Calculated properties

- amorphous As20Ge20Se33Te27: r2SCAN+rVV10 (remark: a learned potential made the glass) density 4.741 g/cm³, Young's modulus 18.418 GPa, mean coordination 2.617, mean bond length 2.504 Å, formation energy -0.042 eV/atom
- amorphous La18.18Si18.18O63.64, N interstitial, mean over sites, Fermi level at the valence band's top, against N2 molecules: r²SCAN (remark: the same calculation in HSE06 failed its lab check; a learned potential made the glass) formation energy (charge +1) 1.37 eV, formation energy (charge 0) 3.24 eV, formation energy (charge -1) 5.49 eV, formation energy (charge -2) 8.32 eV, formation energy (charge -3) 10.27 eV